At the DFT-PBEsol level, diffusion of interstitial manganese in ordered Hf$_{0.5}$Zr$_{0.5}$O$_{2}$ (Pc) (an ordered alloy, path: the lowest for long-range travel along one line, charge 0) (remark: a change of spin could lower the barrier; a rival form or path lies close; the supercell may bias an open shell's anisotropy; not checked against measurements) shows a ∂E$_{m}$/∂ε$_{biax}$ in the (001) plane, tensile strain positive of -135 meV/% and a strain derivative of the migration barrier for uniaxial stress along [100] (tensile strain positive) of -42 meV/%. According to hybrid DFT (HSE06), diffusion of interstitial manganese in HfO$_{2}$ (Pca2$_{1}$) (path: the lowest for long-range travel along one line, charge +3) (remark: depends on the cell's size; the supercell may bias an open shell's anisotropy; not checked against measurements) has a ∂E$_{m}$/∂ε$_{biax}$ in the (001) plane, tensile strain positive of -75 meV/% and a strain derivative of the migration barrier for uniaxial stress along [100] (tensile strain positive) of -68 meV/%. According to hybrid DFT (HSE06), diffusion of interstitial vanadium in 4H-SiC (path: the lowest for long-range travel within one plane, charge +2) (remark: the supercell may bias an open shell's anisotropy; not checked against measurements) has a ∂E$_{m}$/∂ε$_{biax}$ in the (001) plane, tensile strain positive of 71 meV/%, a lower limit over orientations of the slope of hopping barrier versus tensile strain, uniaxial loading along [100] of -9 meV/% and an upper limit over orientations of the slope of hopping barrier versus tensile strain, uniaxial loading along [100] of 70 meV/%. According to DFT-PBEsol, diffusion of interstitial chromium in wurtzite AlN (P6$_{3}$mc) (path: the lowest for long-range travel within one plane, charge 0) (remark: a change of spin could lower the barrier; the supercell may bias an open shell's anisotropy; not checked against measurements) has a ∂E$_{m}$/∂ε$_{biax}$ in the (001) plane, tensile strain positive of 45 meV/%, a lower limit over orientations of the slope of hopping barrier versus tensile strain, uniaxial loading along [100] of 1 meV/% and an upper limit over orientations of the slope of hopping barrier versus tensile strain, uniaxial loading along [100] of 44 meV/%.